We ran r²SCAN on wurtzite BP in P63mc (+1% biaxial strain in the (0001) plane, other dimensions held) and found that its hole effective mass mh* harmonically averaged over directions is 0.341 m0, its strain energy is 3.310 meV/atom and its mean in-plane normal stress in the tension-positive convention is 4.660 GPa. We ran PW91 on monoclinic SnZn4SiO8 in C2/m (on the lattice of Cd4SnSiO8) (remark: doubtful) and found that its hole effective mass mh* harmonically averaged over directions is 1.778 m0. When tetragonal TiZrBa2O6 in P4mm (+1% biaxial strain in the (001) plane) is calculated with PBE (remark: doubtful), the hole effective mass mh* harmonically averaged over directions is 1.239 m0. We ran SCAN on InSc3N4 in Pm (on the lattice of InGa3N4) (remark: doubtful) and found that its hole effective mass mh* harmonically averaged over directions is 2.026 m0. When α-SnCN2H5I3 in Amm2 (+3% uniaxial strain along [010], other dimensions held) is calculated with mBJ, the hole effective mass mh* harmonically averaged over directions is 0.149 m0. We ran r²SCAN on a two-dimensional (2D) nanosheet of In4TeSeS2 and found that its hole effective mass mh* harmonically averaged over directions is 0.258 m0. We ran SCAN on rhombohedral ScLaO3 in R-3c (at 6 GPa) and found that its hole effective mass mh* harmonically averaged over directions is 0.853 m0. When tetragonal AlIn2PSb2 in I-4m2 is calculated with LDA (remark: doubtful: the gap is so narrow that the bands may be inverted), the hole effective mass mh* harmonically averaged over directions is 0.066 m0. When tetragonal SnHfSrBaO6 in P42/m is calculated with LAK (remark: doubtful), the hole effective mass mh* harmonically averaged over directions is 1.368 m0. We ran WC on zinc-blende AlP in F-43m (+0.8% biaxial strain in the (111) plane) and found that its hole effective mass mh* harmonically averaged over directions is 0.336 m0. We ran GFN1-xTB (tight binding) on monoclinic ordered Ge0.5Si2.5N4 in Pm (+3% biaxial strain in the (001) plane) and found that its hole effective mass mh* harmonically averaged over directions is 1.802 m0, its strain energy is 20.09 meV/atom and its mean in-plane normal stress in the tension-positive convention is 9.035 GPa. We ran PBE on trigonal ZrMgCSe in P3m1 (remark: doubtful) and found that its hole effective mass mh* harmonically averaged over directions is 6.022 m0. We ran PBE on monoclinic Al2Ga2P3As in Cm (+1.5% uniaxial strain along [001]) and found that its hole effective mass mh* harmonically averaged over directions is 0.288 m0, its strain energy is 1.764 meV/atom and its σ_uniaxial (tensile > 0) is 1.811 GPa. We ran r²SCAN on GeCP2H5I3 in Amm2 and found that its hole effective mass mh* harmonically averaged over directions is 0.838 m0. We ran PBEsol on Ba2ScTaO6 in Pmm2 (+3% uniaxial strain along [100]) (remark: doubtful) and found that its hole effective mass mh* harmonically averaged over directions is 1.653 m0, its strain energy is 9.910 meV/atom and its σ_uniaxial (tensile > 0) is 7.617 GPa. When trigonal SnHfS4 in P-3m1 is calculated with r2SCAN+rVV10, the hole effective mass mh* harmonically averaged over directions is 0.817 m0.